Computed values

When an As interstitial (As_{i}) in 2H-moly disulfide is calculated with G0W0 from r2SCAN + r2SCAN+rVV10 relaxation energies (remark: a lower state may be missing; a charge may not be stable; not converged with the cell's size; not checked against measurements), the transition level above valence band (+3/+2) is -0.14 eV.
When an isolated In atom dissolved in a-SiO2 (OH:Si = 1:6) (ground-state site in each structural model, averaged over models) is calculated with PBEsol on r2SCAN geometries (remark: not checked against measurements; the glass is a bond-switching model), the transition level above valence band (+3/+1) is 0.02 eV and the transition level above valence band (+1/0) is 4.90 eV.
We ran r2SCAN+rVV10 with HSE06 band edges on a Nb-on-Hf substitution (Nb_{Hf}) in 1T-hafnium(IV) sulfide (remark: less sure for a partly filled d or f shell; this method missed its lab check) and found that its transition level above valence band (+1/0) is 1.11 eV, its transition level below conduction band (+1/0) is 0.75 eV, its transition level above valence band (0/-1) is 1.40 eV and its transition level below conduction band (0/-1) is 0.46 eV.
We ran HSE06 on W-site Ga in free-standing 2H-WS2 single layer (remark: such values missed their lab check) and found that its transition level above valence band (0/-1) is 1.33 eV, its transition level below conduction band (0/-1) is 1.03 eV and its transition level relative to the vacuum level (0/-1) is -4.78 eV.
When the Si-vacancy pair (Si_{Ga}–V_{In}) in monoclinic InGaZnO4 (indium gallium zinc oxide) in No. 10 (no cation disorder, lowest-energy defect geometry at each charge) is calculated with DD-r2SCAN (remark: not checked against measurements), the transition level above valence band (-1/-2) is 1.90 eV, the pressure coefficient of the transition level's height above the valence band (-1/-2) is -6 meV/GPa and the pressure coefficient of the transition level's depth below the conduction band (-1/-2) is 29 meV/GPa.
We ran HSE06 on the C-Cu pair (C_{Si}–Cu_{i}) in quartz (silicon(IV) oxide) in No. 154 (lowest-energy configuration for each charge state) (remark: not checked against measurements) and found that its transition level above valence band (+1/0) is 4.52 eV, its pressure coefficient of the transition level's height above the valence band (+1/0) is 351 meV/GPa and its pressure coefficient of the transition level's depth below the conduction band (+1/0) is -246 meV/GPa.
When Fe on W's site beside a vacancy of Se in free-standing monolayer 2H-WSe2 is calculated with rev-vdW-DF2 (remark: its spin or shape changed in this method; such values missed their lab check), the transition level above valence band (+1/0) is -0.03 eV, the transition level below conduction band (+1/0) is 1.63 eV, the transition level relative to the vacuum level (+1/0) is -5.34 eV, the transition level above valence band (0/-1) is 1.26 eV, the transition level below conduction band (0/-1) is 0.34 eV and the transition level relative to the vacuum level (0/-1) is -4.05 eV.
We ran HSE06 on an Al-on-Hf substitution (Al_{Hf}) in orthorhombic HfZrO4 (hafnium zirconate) in No. 65 (remark: the host's gap may be too narrow; not checked against measurements) and found that its transition level above valence band (+3/+2) is 0.50 eV and its transition level below conduction band (+3/+2) is 4.82 eV.
When OH on Se's site in free-standing monolayer 2H-MoSe2 is calculated with r2SCAN+rVV10 (remark: such values missed their lab check), the transition level above valence band (+1/0) is 1.10 eV, the transition level below conduction band (+1/0) is 0.47 eV and the transition level relative to the vacuum level (+1/0) is -4.48 eV.
We ran DD-r2SCAN on a C-on-Al substitution (C_{Al}) in wurtzite aluminium nitride in No. 186 (lowest-energy configuration for each charge state) (remark: not checked against measurements) and found that its transition level above valence band (+1/0) is 4.32 eV, its pressure coefficient of the transition level's height above the valence band (+1/0) is 39 meV/GPa and its pressure coefficient of the transition level's depth below the conduction band (+1/0) is 5 meV/GPa.
We ran dielectric-dependent range-separated hybrid r2SCAN on OH on Te's site in free-standing monolayer 2H-MoTe2 (remark: the same atoms are lower as another defect; such values missed their lab check) and found that its transition level above valence band (+1/0) is 1.12 eV, its transition level below conduction band (+1/0) is 0.79 eV, its transition level relative to the vacuum level (+1/0) is -4.28 eV, its transition level above valence band (0/-1) is 1.58 eV, its transition level below conduction band (0/-1) is 0.33 eV and its transition level relative to the vacuum level (0/-1) is -3.82 eV.
We ran r2SCAN with HSE06 band edges + a polaron self-interaction correction on a Na interstitial (Na_{i}) in B-ditantalum pentoxide (remark: a lower state may be missing; the host's gap is unsure) and found that its transition level above valence band (+1/0) is 4.53 eV and its transition level below conduction band (+1/0) is 0.21 eV.
We ran DD-RSH-CAM on a Mg interstitial (Mg_{i}) in zinc-blende gallium monophosphide in No. 216 (remark: a lower state may be missing; this method missed its lab check) and found that its transition level above valence band (+2/0) is 1.84 eV and its transition level below conduction band (+2/0) is 0.47 eV.
We ran r2SCAN with HSE06 band edges on a Rh-on-Si substitution (Rh_{Si}) in orthorhombic Si2ON2 (disilicon dinitride oxide) in No. 36 (remark: less sure for a partly filled d or f shell; an unsure finite-size correction; the host's gap may be too narrow) and found that its transition level above valence band (-2/-3) is 5.08 eV, its transition level below conduction band (-2/-3) is 1.53 eV, its transition level above valence band (-3/-4) is 6.00 eV and its transition level below conduction band (-3/-4) is 0.62 eV.
When the La-H pair (La_{Hf}–H_{i}) in baddeleyite-type hafnium(IV) oxide (net spin moment: 1 μB for charge +1, 0 μB for charge 0, metastable defect configuration for charge 0) is calculated with HSE06, the transition level above valence band (+1/0) is 0.58 eV and the transition level below conduction band (+1/0) is 5.14 eV.
We ran HSE06 on a Cr interstitial (Cr_{i}) in alpha-germanium(II) telluride in No. 160 (remark: a lower state may be missing; spin-orbit coupling matters here, and is left out; a less sure level; less sure for a partly filled d or f shell; a charge may not be stable; this method missed its lab check) and found that its transition level above valence band (+2/+1) is 0.04 eV and its transition level below conduction band (+2/+1) is 0.69 eV.
We ran DD-RSH-CAM on a Ti-on-B substitution (Ti_{B}) in c-boron nitride (remark: less sure for a partly filled d or f shell; this method missed its lab check) and found that its transition level above valence band (+1/0) is 3.61 eV, its transition level below conduction band (+1/0) is 2.93 eV, its transition level above valence band (0/-1) is 5.85 eV and its transition level below conduction band (0/-1) is 0.69 eV.
When an extra Ru atom in borosilicate glass with four B to 15 Si (mean over cells' lowest sites) is calculated with PBEsol on r2SCAN geometries (remark: not checked against measurements; the glass is a bond-switching model), the transition level above valence band (+1/0) is 2.43 eV and the transition level above valence band (0/-1) is 3.54 eV.
When Si on O's site in YAG (Y3Al5O12) in Ia-3d is calculated with r2SCAN with HSE06 band edges (remark: the host's gap may be too narrow), the transition level above valence band (+2/0) is 4.47 eV and the transition level below conduction band (+2/0) is 1.79 eV.
We ran HSE06 on a vacancy of C next to a vacancy of Si in 3C-SiC in F-43m (in its lowest form at each charge) (remark: not checked against measurements) and found that its transition level above valence band (+1/0) is 1.12 eV, its pressure coefficient of the transition level's height above the valence band (+1/0) is -11 meV/GPa and its pressure coefficient of the transition level's depth below the conduction band (+1/0) is 9 meV/GPa.
We ran HSE06 on a Pd-on-Si substitution (Pd_{Si}) in beta-trisilicon tetranitride (N↑ − N↓ equivalent to 1 μB at q = +1 and 2 μB at q = 0) (remark: the spin is unsure) and found that its transition level above valence band (+1/0) is 0.37 eV and its transition level below conduction band (+1/0) is 5.40 eV.
When a Ge-on-N substitution (Ge_{N}) in wurtzite gallium mononitride (N↑ − N↓ equivalent to 2 μB at q = +1 and 1 μB at q = 0) is calculated with HSE06, the transition level above valence band (+1/0) is 1.33 eV and the transition level below conduction band (+1/0) is 1.88 eV.
When Si on Al's site in In3AlAs4 in P-43m (an ordered alloy) is calculated with HSE06 + a hydrogenic model with r2SCAN's band mass (remark: spin-orbit coupling matters here, and is left out; this method missed its lab check), the transition level above valence band (+1/0) is 1.04 eV and the transition level below conduction band (+1/0) is 0.00 eV.
When the N-vacancy pair (N_{O}–V_{O}) in rock-salt magnesium monoxide (lowest-energy configuration for each charge state) is calculated with HSE06 (remark: not checked against measurements), the transition level above valence band (0/-1) is 4.32 eV, the pressure coefficient of the transition level's height above the valence band (0/-1) is 8 meV/GPa and the pressure coefficient of the transition level's depth below the conduction band (0/-1) is 56 meV/GPa.
When the F-N pair (F_{O}–N_{O}) in wurtzite zinc monoxide (lowest-energy configuration for each charge state) is calculated with DD-r2SCAN (remark: its two charges lie on unlike sites or axes; not checked against measurements), the transition level above valence band (+1/0) is 1.49 eV, the pressure coefficient of the transition level's height above the valence band (+1/0) is -10 meV/GPa and the pressure coefficient of the transition level's depth below the conduction band (+1/0) is 26 meV/GPa.
We ran HSE06 on a Mo interstitial (Mo_{i}) in anosovite-type tritantalum pentanitride (remark: a lower state may be missing; less sure for a partly filled d or f shell; an unsure finite-size correction; a charge may not be stable; this method missed its lab check) and found that its transition level above valence band (+6/+5) is 0.63 eV and its transition level below conduction band (+6/+5) is 1.65 eV.
We ran DD-r2SCAN on the C-vacancy pair (C_{O}–V_{O}) in baddeleyite (zirconium(IV) oxide) (lowest-energy configuration for each charge state) (remark: not checked against measurements) and found that its transition level above valence band (0/-1) is 4.75 eV, its pressure coefficient of the transition level's height above the valence band (0/-1) is 7 meV/GPa and its pressure coefficient of the transition level's depth below the conduction band (0/-1) is -5 meV/GPa.
We ran dielectric-dependent range-separated hybrid r2SCAN on substitutional defect Ga_Te in an unsupported GaTe sheet one monolayer thick (remark: such values missed their lab check) and found that its transition level above valence band (+1/0) is 0.57 eV, its transition level below conduction band (+1/0) is 2.27 eV, its transition level relative to the vacuum level (+1/0) is -5.52 eV, its transition level above valence band (0/-1) is 1.35 eV, its transition level below conduction band (0/-1) is 1.48 eV and its transition level relative to the vacuum level (0/-1) is -4.74 eV.
When a W-on-Al substitution (W_{Al}) in monoclinic YAl3N4 in No. 8 (atomically ordered alloy, substitution at the 2a Wyckoff site, 4 neighbouring N atoms, average site–N distance 1.96 Å) is calculated with HSE06 (remark: not converged with the cell's size; spin-orbit coupling matters here, and is left out; less sure for a partly filled d or f shell; the host's gap may be too narrow), the transition level above valence band (0/-1) is 3.13 eV and the transition level below conduction band (0/-1) is 0.61 eV.
We ran r2SCAN on the Ge-vacancy pair (Ge_{La}–V_{O}) in A-lanthanum sesquioxide (lowest-energy configuration for each charge state) (remark: not checked against measurements) and found that its transition level above valence band (+1/-1) is 3.35 eV, its pressure coefficient of the transition level's height above the valence band (+1/-1) is 15 meV/GPa and its pressure coefficient of the transition level's depth below the conduction band (+1/-1) is -13 meV/GPa.
When a Ru-on-Ge substitution (Ru_{Ge}) in α-quartz germanium(IV) oxide in No. 152 is calculated with G0W0 from r2SCAN + r2SCAN relaxation energies (remark: less sure for a partly filled d or f shell; the host's gap may be too narrow; not converged with the cell's size; not checked against measurements), the transition level above valence band (+1/0) is 3.69 eV.
We ran DD-r2SCAN on the vacancy-vacancy pair (V_{Al}–V_{O}) in corundum (aluminum(III) oxide) (lowest-energy configuration for each charge state) (remark: not checked against measurements) and found that its transition level above valence band (+1/0) is 2.30 eV, its pressure coefficient of the transition level's height above the valence band (+1/0) is -4 meV/GPa and its pressure coefficient of the transition level's depth below the conduction band (+1/0) is 55 meV/GPa.